monoclinic intermetallic Mg₄RhAu [C2/m] by r2SCAN => elastic stiffness C11 88.0 GPa, elastic stiffness C12 52.6 GPa, elastic stiffness C13 39.9 GPa, elastic stiffness C22 125 GPa, elastic stiffness C23 70.2 GPa, elastic stiffness C33 114 GPa
CaScNi2Si4 [Amm2] by r2SCAN => number of electrons in occupied 3d states per Sc atom 1.9, mean energy of the filled scandium 3d states measured from the Fermi level -2.27 eV, number of electrons in occupied 3d states per Ni atom 8.9, mean energy of the filled nickel 3d states measured from the Fermi level -2.66 eV, number of electrons in occupied 3p states per Si atom 3.2, mean energy of the filled silicon 3p states measured from the Fermi level -3.77 eV
tetragonal strontium palladium arsenide SrPd₂As₂ [I4/mmm] by r2SCAN => elastic stiffness C11 152 GPa, elastic stiffness C12 43.4 GPa, elastic stiffness C13 70.7 GPa, elastic stiffness C33 137 GPa, elastic stiffness C44 43.2 GPa, elastic stiffness C66 23.8 GPa
monoclinic intermetallic FeIr [Cm] by r2SCAN => mean net atomic charge of Fe from Bader analysis 0.64 e, mean net atomic charge of Ir from Bader analysis -0.64 e
monoclinic potassium radium uranium oxide K₃Ra₂UO₆ [C2/m] by r²SCAN+U => first-neighbor distance r(U–O) 2.19 Å, first-neighbor distance r(K–O) 2.70 Å, first-neighbor distance r(Ra–O) 2.76 Å
monoclinic intermetallic K₂BaPb₄ [C2/c] by r2SCAN => volume per atom 38.2 Å^3/atom
Rh2PdSb [P4/mmm] by r2SCAN => ε1 at 633 nm -5.3, imaginary part of the relative permittivity at 633 nm 38
tetragonal intermetallic Fe₃Rh₂Pd [P4/mmm] by r2SCAN => avg. Bader vol. (Fe) 10.6 Å3, avg. Bader vol. (Rh) 16.4 Å3, avg. Bader vol. (Pd) 17.1 Å3